DFT results

formula  space group  case  functional  remark  result
Cd2CuBS4  I-4  temperature: 300  r²SCAN  -  largest principal value of the r2SCAN BTE lattice thermal conductivity tensor at 300 K 4.35 W/mK; isotopically pure average lattice thermal conductivity at 300 K (r2SCAN, BTE) 3.97 W/mK; relative weight of four-phonon processes in the scattering of heat-conducting phonons at 300 K (r2SCAN Boltzmann transport) 13.0 %; κ-weighted median phonon MFP (r2SCAN, BTE, 300 K) 94.8 nm; lattice contribution to the thermal conductivity along a at 300 K (Boltzmann transport, r2SCAN functional) 4.35 W/mK; lattice thermal cond. κ_latt ∥ b (T = 300 K, r2SCAN, Boltzmann eq.) 4.35 W/mK
MoZrN  P-62m  -  linear response in r²SCAN  -  electron-phonon mass enhancement parameter λ 0.85
Mg2BaP2  P-3m1  (10-11)-oriented surface  r²SCAN  -  VBM depth below vacuum 3.8 eV
zircon-type VScO4  -  -  r²SCAN  -  largest principal value of the r2SCAN BTE lattice thermal conductivity tensor at 300 K 3.98 W/mK
Pd2InTe  P-6m2  -  r²SCAN  -  heat of formation -0.5 eV atom⁻¹
Mo3Ag2Te3O16  C2  (130)-oriented surface  r²SCAN  may be polar  surface energy σ 0.3 J/m2
MoWB  Fmmm  (113)-oriented surface  r²SCAN  -  surface energy σ 3.2 J/m2
SnTi2O6  P-31m  (11-22)-oriented surface  r²SCAN  -  surface energy σ 1.2 J/m2
BiScO3  R3c  -  HSE  -  theoretical energy band gap 4.5 eV
Sn2Te5  C2/m  -  r²SCAN  -  shear modulus of elasticity 16 GPa; elastic modulus (E) 41 GPa
TiMoP3O12  R-3  -  Meep, on r²SCAN with the gap of HSE06  -  metalens zone efficiency at 633 nm 14 %
ZnPt3Sr3  Cmcm  -  r²SCAN+rVV10  -  magnetic moment 0.0 Bohr magnetons per atom